First-principles data

Within r2SCAN, GeRuS (Pmn2_1) is found to have a rms displacement along one axis at 298 K (Ge) of 0.066 Å, a rms displacement along one axis at 298 K (Ru) of 0.052 Å and a rms displacement along one axis at 298 K (S) of 0.060 Å. Na3B20 (Cmmm) was studied in r2SCAN, where its rms displacement along one axis at 298 K (Na) equals 0.122 Å and its rms displacement along one axis at 298 K (B) equals 0.066 Å. Within r2SCAN+U, Ge2MnO6Sr (C2/c) is found to have a rms displacement along one axis at 298 K (Sr) of 0.087 Å, a rms displacement along one axis at 298 K (Mn) of 0.080 Å, a rms displacement along one axis at 298 K (Ge) of 0.070 Å and a rms displacement along one axis at 298 K (O) of 0.090 Å. olivine-type EuGeNaO4 was studied in r2SCAN, where its rms displacement along one axis at 298 K (Na) equals 0.110 Å, its rms displacement along one axis at 298 K (Eu) equals 0.075 Å, its rms displacement along one axis at 298 K (Ge) equals 0.074 Å and its rms displacement along one axis at 298 K (O) equals 0.095 Å.